Calculated properties

Q: What does r2SCAN meta-GGA give for Sb at the Pb position (Sb_Pb) (site 3 of 5) in orthorhombic Pb₅CdSe₃Te₃ in Pmm2 (1 in every 10 substituted)?
A: The calculated largest energy gap near the Fermi level is 0.488 eV and the calculated E_LUMO − E_HOMO is 0.000 eV.

Task: estimate the r2SCAN+D3(BJ)-ATM result for LaTaO4 in Cmc21.
Answer: calculated largest energy gap near the Fermi level 3.870 eV and calculated E_LUMO − E_HOMO 3.870 eV

Task: estimate the HSE06+D3(BJ) result for S at the Se position (S_Se) (site 7 of 8) in trigonal ordered Hf₀.₅Zr₀.₅SnSe₄ in P3m1 (1 in every 32 substituted).
Answer: calculated largest energy gap near the Fermi level 1.107 eV and calculated E_LUMO − E_HOMO 1.107 eV

Task: estimate the HISS result for triclinic Cd₆SnSi₅P₉As₃ in P1 (pair in the middle configuration).
Answer: calculated largest energy gap near the Fermi level 2.201 eV and calculated E_LUMO − E_HOMO 2.201 eV

Q: What does GGA-PBEsol give for Ti substituting for In in InAl4P2As3 in I-4m2 (1 in 5) (remark: doubtful)?
A: The calculated largest energy gap near the Fermi level is 1.072 eV.

Task: estimate the HISS result for a neutral La vacancy (V_La) in monoclinic LiLa₂RuO₆ in P2₁/c (calculated in a cell of 40 atoms) (remark: not the ground state; doubtful).
Answer: calculated largest energy gap near the Fermi level 1.662 eV

Task: estimate the B1WC result for monoclinic Sb₂OSSe in C2/m.
Answer: calculated largest energy gap near the Fermi level 1.657 eV and calculated E_LUMO − E_HOMO 1.657 eV

Q: What does HSE06 hybrid DFT give for Cs at the Fr position (Cs_Fr) in hexagonal FrScSe₂ in P6₃/mmc (1 in every 8 substituted)?
A: The calculated largest energy gap near the Fermi level is 2.249 eV and the calculated E_LUMO − E_HOMO is 2.249 eV.

Task: estimate the PBE0-1/3+SOC result for monoclinic ordered CdSe₀.₆₂₅Te₀.₃₇₅ in Pm.
Answer: calculated largest energy gap near the Fermi level 2.120 eV and calculated E_LUMO − E_HOMO 2.120 eV

Q: What does DSH give for rhombohedral CsTlBr₂ in R3̄m?
A: The calculated largest energy gap near the Fermi level is 5.458 eV and the calculated E_LUMO − E_HOMO is 5.458 eV.

Q: What does DD-RSH-CAM give for a neutral Pd interstitial in K2PdS2 in Cmc21 (30-atom cell)?
A: The calculated largest energy gap near the Fermi level is 2.645 eV and the calculated E_LUMO − E_HOMO is 2.645 eV.

Task: estimate the mTASK result for monoclinic ordered Mg₀.₂₅Zn₀.₇₅Se₀.₂₅Te₀.₇₅ in Cm.
Answer: calculated largest energy gap near the Fermi level 2.554 eV and calculated E_LUMO − E_HOMO 2.554 eV